{"formula": "rhombohedral Cs₂Cu₃HfF₁₂", "sg": "No. 166", "xc": "hybrid DFT (HSE06)", "electronic permittivity": 2.19, "refractive index": 1.48, "birefringence": 0.048, "reflectance below the gap": 0.037, "electronic polarisability [Å³ per formula unit]": 20.4}
{"formula": "monoclinic tin hexaselenohypodiphosphate", "sg": "No. 7", "xc": "hybrid DFT (HSE06)", "electronic permittivity": 8.85, "refractive index": 2.97, "birefringence": 0.124, "reflectance below the gap": 0.247, "electronic polarisability [Å³ per formula unit]": 45.2}